Computed values

amorphous Ga-Zn oxide (Ga:Zn = 1:2), O atom (bonded to 1 Ga and 3 Zn; 2.63 Å from the defect) at an O vacancy (charge 0; the missing O was bonded to 1 Ga and 3 Zn; nearest metals Zn at 1.6 Å, Zn at 1.7 Å, Ga at 1.8 Å, Zn at 2.3 Å and Zn at 3.5 Å) by LAK on r²SCAN geometries (remark: such values missed their lab check; a learned potential made the glass) => ¹⁷O quadrupole coupling constant (C_Q) 1.68 MHz
intermediate in the aqueous oxidation of the Ge-Ge bond of Ge(GeH3)2(OH)-GeH3 (a cluster model of germanium) by H2O2 with F⁻, 3 further explicit waters, etchant at 1 mol/L, its parts already together, multistep oxidation; at this point: adduct by ωB97M-V/SMD//B3LYP-D4 => Ge–Ge(leaving group) Wiberg bond index 0.95, IAO partial charge of the central Ge 0.46 e, leaving Ge atom charge (IAO) 0.26 e
product complex (PC) for the ligand exchange SiH₂(OCH₃)₂(g) + AlH₃(g) → SiH₃OCH₃(g) + AlH₂(CH₃O)(g), S = 0 by PW6B95-D3(BJ)//ωB97X-D3(BJ) (remark: not checked against measurements) => H_rel (298 K, separated reactants as zero) -132.1 kJ/mol
HfO₂(001) (monoclinic, hydroxylated, bridging OH at 7.6 nm⁻²), C atom (in C4HF6; bonded to 2 F and C) of reacted hexafluorobutadiene (turned into C4HF6 (with H from the slab, on Hf and O)), θ = 0.95 nm⁻² by r²SCAN+rVV10 (remark: other products may be lower) => distance from C to its nearest bonded F neighbour 1.30 Å, largest bond length d(C–F) 1.31 Å, r(C-C) 1.33 Å, height h above the top non-H atom of the adsorbate-free slab 3.5 Å
amorphous In-Ga-Zn-O (In:Ga:Zn = 2:1:3), Zn atom (bonded to 5 O; 3.41 Å from the defect) at an O vacancy (charge 0; the missing O was bonded to 1 In, 1 Ga and 2 Zn; nearest metals Zn at 1.6 Å, Zn at 1.6 Å, In at 2.0 Å, Ga at 2.3 Å and Zn at 3.3 Å) by r2SCAN meta-GGA (remark: not checked against measurements; a learned potential made the glass; with the core hole its sign may differ) => initial-state Zn 1s binding energy relative to the average for zinc in the defect-free film -0.22 eV, initial-state ΔBE(Zn 1s) vs. the same atom without the defect 0.07 eV
the reaction Hf(CH3)(NH3)Cp2* → Hf(NH3)Cp2* + CH3* on Hf/N-terminated HfN(100) by RPBE//rev-vdW-DF2 (remark: this method puts whole depositions too far uphill) => ΔE_r (each adsorbed species calculated separately) -0.28 eV
amorphous Ga-Zn oxide (Ga:Zn = 1:1), O atom (bonded to 1 Ga and 2 Zn; to 2 Ga and 1 Zn without the defect; 3.11 Å from the defect) at an O vacancy (charge +2; the missing O was bonded to 1 Ga and 2 Zn; nearest metals Zn at 2.5 Å, Zn at 2.5 Å, Ga at 2.8 Å, Ga at 3.1 Å and Ga at 3.4 Å) by r2SCAN meta-GGA (remark: such values missed their lab check; a learned potential made the glass; includes a lasting rearrangement of the glass) => ¹⁷O quadrupole coupling constant (C_Q) 5.52 MHz, asymmetry parameter of the nuclear quadrupole interaction 0.87
rearranged form of fluorinated β-Ga2O3(010), with terminal F and bridging F, recoil ejection of O from the surface, single recoil event of 11.9 eV, O knocked outward at 0° to the surface normal, starting 3.01 Å below the highest atom, 4 O-Ga bonds to the substrate, 1.37 nm² supercell at 0 K by r²SCAN molecular dynamics => normal translational energy E_n of O at time 4.58 fs 10.41 eV, normal translational energy E_n of O at time 9.69 fs 6.99 eV, normal translational energy E_n of O at time 15.37 fs 4.44 eV, normal translational energy E_n of O at time 23.47 fs 2.39 eV, normal translational energy E_n of O at time 34 fs 1.45 eV, normal translational energy E_n of O at time 47.88 fs 1.16 eV
diffusion of the Ir vacancy along the coincidence interface of IrAl(110) with Ta-terminated WC-type TaN(0001), coincidence-site match of 9:16 surface cells, θ = 5.9°, TaN strain -0.4%, -4.2% by r2SCAN meta-GGA (remark: this method missed its lab check; an idealized interface) => defect segregation energy, E_seg, from the IrAl bulk to the boundary (negative for attraction) 1.03 eV
product complex of the gas-phase ligand exchange Sc(Me-amd)Cp2 + AlCl3 → ScCp2Cl + Al(Me-amd)Cl2, singlet; Me-amd: N,N'-dimethylacetamidinate by ωB97X-D3(BJ) => entropy with respect to the infinitely separated reactants (298 K, 1 bar) -199.0 J/(mol K), Sc···Cl separation in the additional bonding contact between the reactants 2.55 Å, MBO(Sc–Cl) for the additional bond between reactants 1 and 2 0.57, C···Al separation in the additional bonding contact between the reactants 2.37 Å, MBO(C–Al) for the additional bond between reactants 1 and 2 0.13, Hirshfeld partial charge summed over the first reactant's atoms 0.16 e
O vacancy with added F near the amorphous HfO₂/amorphous Al₂O₃ interface, depth in a-Al₂O₃ = 0.9 Å, relative to interface 1 by HISS (remark: one site in one model; a lower structure may be missing; not checked against measurements) => reaction energy of passivation with F₂ as the atomic reservoir, E_F at midgap of amorphous HfO₂ (negative if exothermic) -5.54 eV, reaction energy of passivation by HF with release of 1/2 H₂, Fermi level at midgap of amorphous HfO₂ (negative = exothermic) -2.50 eV
amorphous In-Ga-Zn-O (In:Ga:Zn = 2:3:1), O atom (bonded to 2 In, 1 Ga and 1 Zn; 3.45 Å from the defect) at an O vacancy (charge 0; the missing O was bonded to 2 In, 1 Ga and 1 Zn; nearest metals Zn at 1.4 Å, In at 1.8 Å, In at 2.3 Å, Ga at 2.7 Å and Ga at 3.8 Å) by LAK on r²SCAN geometries (remark: such values missed their lab check; a learned potential made the glass) => ¹⁷O quadrupole coupling constant (C_Q) 2.98 MHz
aqueous conversion of [Ta(C6H6NO6)(OH)2(H2O)] (pentagonal bipyramidal, singlet, ligand bound by 1 amine N and 3 carboxyl O) to [Ta(C6H6NO6)(OH)2(H2O)2] (dodecahedral, singlet, ligand bound by 1 amine N and 3 carboxyl O), balanced by liquid water; ligand, in any protonation state: nitrilotriacetate by ωB97M-V/SMD//B3LYP-D4 with 12 explicit outer waters and a learned potential's vibrations (remark: not checked against measurements; unsure by about 10 kJ/mol) => standard Gibbs free energy change at 25 °C 16.0 kJ/mol
wurtzite AlN [P63mc], Li on Al's site next to Ti on Al's site, charge -2, spin 1/2, about Cs symmetry, nucleus: Al with 4 N at 1.85 to 1.90 Å, 3.21 Å from the atom with the most spin, mean of 2 alike by DD-PBE0 on HSE06 geometries (remark: the isotropic part lacks core polarization) => isotropic ²⁷Al HFCC 9.15 MHz, axial part b of the aluminum-27 hyperfine interaction (A∥ = A_iso + 2b) 0.87 MHz
α-cristobalite SiO2(101) with 4.9 single silanols per nm², reaction O-H* + ZnMe2 → O-ZnMe* + CH4 (first ligand exchange), 1.63 nm² cell by HSE06-D3(BJ)//r²SCAN+rVV10 => energy of the slab's lowest unoccupied state relative to the vacuum level after reaction and removal of any gas-phase product -1.30 eV
ferroelectric o-phase (Pca21) Hf₀.₅Zr₀.₅O₂ (001) layer between two grounded W (110) contacts, 8 cation planes thick, ordered alloy, bcc W strained to fit the film, abrupt single-domain model, polarization counted from cubic fluorite, with Sr in place of all the outermost cations and 1 O removed for each outermost cation at its top interface, polarized toward the top interface by r²SCAN+rVV10 (remark: not checked against measurements; the film became distorted at an interface) => out-of-plane internal field E_int in the film (positive if parallel to the polarization) 3.7 MV/cm
zinc-blende SiGe [F-43m], Ni on Si's site, an ordered alloy, charge -1, spin 1/2, about Cs symmetry, nucleus: Si with 4 Ge at 2.40 to 2.42 Å, 3.74 Å from the atom with the most spin, mean of 2 alike by HSE06 hybrid DFT (remark: not the lowest state that a search found; not HSE06's ground state) => Voronoi spin population of the atom 0.013 electrons, net s-electron spin within the atom's projector augmented-wave sphere 0.002 electrons, p-orbital spin population in the atom's PAW sphere 0.004 electrons
Ti₂CN [I4₁/amd, no. 141], vacancy-assisted yttrium migration, ordered-alloy cell, substitutional defect at Ti as a complex with a Ti monovacancy by optB86b-vdW on r²SCAN geometries (remark: the same calculation in r2SCAN missed its lab check; diffusion in real samples may be far faster) => activation energy of diffusion with equilibrium vacancies, referenced to bulk Ti 10.06 eV
InGaZnO₄ [P2/m, no. 10], pair made of aluminum at the gallium position and a vacant gallium site, Ga and Zn ordered in rows, charge -3, C1 symmetry, local vibrational mode: the highest of 2 found about its light atoms, mainly a stretch of O-Al by PBEsol at r²SCAN's lattice (remark: its lab check passed, but had no case like this) => harmonic frequency 791 1/cm
Zr-doped rock-salt MgO (1 Zr replacing Mg, 1 Mg vacancy, 16 formula units), lowest-energy configuration found, relaxed to zero stress, space group I4/mmm by DFT (PBEsol) (remark: not checked against measurements) => lowest optical phonon frequency at q = 0 (31-atom cell, no non-analytic correction) 176 1/cm, highest Γ-point optical phonon frequency (31-atom cell, without LO-TO splitting) 681 1/cm
diamond cubic Si, pair made of gold at a substitutional site and sulfur at a substitutional site, total spin moment of 1 μB in the 0 charge state and 0 μB in the -1 charge state by HISS (remark: this method missed its lab check) => ε(0/-1) − E_v 1.19 eV, E_c − ε(0/-1) 0.23 eV
hydroxylated anatase TiO₂(001) slab with 4.7 terminally bound OH per nm² of surface, surface O atom (bonded to H and 2 Ti; 0.9 Å below the adsorbate-free surface's top heavy atom) beside reacted MeSO3H (split into CH3O3S (on Ti) and H (on O)), θ = 0.78 nm⁻² by r²SCAN ΔSCF on r²SCAN+rVV10 geometries (remark: its lab check passed, but had no case like this; the real surface's full reconstruction is left out; other products may be lower) => O 1s binding energy (referenced to the vacuum level of the adsorbate-free surface, calibrated to one measured line) 537.00 eV, XPS chemical shift of O 1s from the substrate component 1.35 eV, initial-state O 1s chemical shift referenced to the substrate signal 0.08 eV, O 1s final-state shift vs. the substrate line 1.27 eV
B1 MgO, pair made of aluminum at the magnesium position and titanium at the magnesium position, charge 0, spin 3/2, about C2v symmetry, nucleus: O with 1 Al at 1.91 Å, 4 Mg at 2.02 to 2.33 Å and 1 Ti at 2.23 Å, 2.23 Å from the atom with the most spin, mean of 2 alike by HSE06 hybrid DFT => principal component of A(¹⁷O) with the smallest absolute value -3.05 MHz, ¹⁷O HFC principal value A_ii (second largest in magnitude) -5.55 MHz, principal component of A(¹⁷O) with the largest absolute value -6.47 MHz, core-polarization contribution to the ¹⁷O isotropic hyperfine coupling constant 0.67 MHz
polar o-HfO₂ with 6.25% of the cations replaced by Gd and 1.56% of the O sites left vacant as compensation, (111) film, +1% biaxial strain, one Hf₃₀Gd₂O₆₃ SQS, lowest-barrier unconstrained switching path found, 32 f.u. by HSE06 on r²SCAN+rVV10 geometries (remark: the saddle is unconfirmed; 4f levels left out) => computed band gap E_g (at the transition state) 5.5 eV
In₂O₃ (cubic, Ia-3) with a substitutional Nb content of 4.8×10²⁰/cm³ (1.56% of In lattice sites), dopants: neutral and periodic, site neighbors: 6 O, lattice: undoped r2SCAN, site symmetry: 2, SOC: off by LAK on r²SCAN geometries (remark: not checked against measurements) => ratio of free-electron concentration to dopant concentration 2
amorphous ternary oxide containing gallium and zinc in a mole ratio of 5 to 1, O atom (bonded to 2 Ga and 1 Zn; 2.73 Å from the defect) at an O vacancy (charge 0; the missing O was bonded to 2 Ga and 1 Zn; nearest metals Zn at 1.6 Å, Ga at 1.7 Å, Ga at 1.7 Å, Ga at 3.2 Å and Ga at 3.7 Å) by LAK on r²SCAN geometries (remark: such values missed their lab check; a learned potential made the glass) => ¹⁷O quadrupole coupling constant (C_Q) 5.01 MHz
SiO₂ on the polar planes of SiC (4H polytype), O atom (bonded to 2 Si at 1.65 to 1.69 Å with an angle of 144°; 1.1 Å from the defect's centre; 0.4 Å into the 4H-SiC from the interface at the Si face (0001) of 4H-SiC) at a C vacancy (charge 0; 1.3 Å into the 4H-SiC from the interface at the Si face (0001) of 4H-SiC) in a stack by r²SCAN ΔSCF on HSE06 geometries (remark: atoms' shifts narrowly missed their lab check; one small model of the interface; atoms move off their sites; includes this model's interface dipole) => O 1s core-level shift with respect to the mean binding energy in the interior of a-SiO₂ without the defect -0.85 eV
clean GaSb(110), neutral Mg atom on Ga's site, 1.58 nm² cell by rev-vdW-DF2//r²SCAN+rVV10 (remark: r2SCAN+rVV10 missed its lab check) => segregation energy from the sixth atomic layer to the top atomic layer, negative if favourable -0.10 eV, segregation energy, 6th atomic layer → 2nd atomic layer (negative = favourable) -0.19 eV, E_seg (layer 6 → layer 3), negative if favorable 0.02 eV, energy of the atom in the fourth layer relative to the sixth layer -0.01 eV
clean W(110) single-crystal surface, ordered monolayer of the carboxylic acid C13H23F3O2 (R-COOH → RCOO* + ½ H2, R = 12,12,12-trifluorododecyl) by optB88-vdW on rev-vdW-DF2 geometries (remark: this kind of calculation missed its lab check; at one density or more, a carboxylate has bent over, and binds through its carbon too) => surface coverage that minimizes the energy per molecule (out of 3.54, 4.04 and 4.72) 3.54 molecules/nm²
Al substituting for Ni at the (111) twin boundary in MnP-type NiSi, one solute atom per 1.14 nm² by RPBE (remark: not checked against measurements; the cut leaves faces that lie above the crystal's plain ones) => effect of solute on work of separation, per solute atom, Rice-Wang (positive = cohesion-enhancing, negative = embrittling), ground-state solute site on either fracture surface -0.86 eV
free-standing wurtzite (P6_3mc) ZnO(0001) slab with 7 cation layers, 2×2 supercell, 2 × (OH⁻ on the +P face, H⁺ on the −P face), 1 Mg_Zn per 36 Å² cell in the outermost −P cation layer by r²SCAN+rVV10 (remark: not checked against measurements) => solution energy (taking up rock-salt MgO and giving off wurtzite ZnO) 0.240 eV per Mg
one Cl atom on free-standing monolayer 1H-WSe2 with one Se vacancy in the upper face by RPBE-D3(0) on r²SCAN+rVV10 geometries (remark: barely checked against measurements) => energy released on binding the free atom at its most stable site 2.56 eV, E(adsorbed) − E(sheet) − ½E(Cl₂), deepest site -1.26 eV, energy of the deepest site relative to adsorption on the pristine sheet -1.50 eV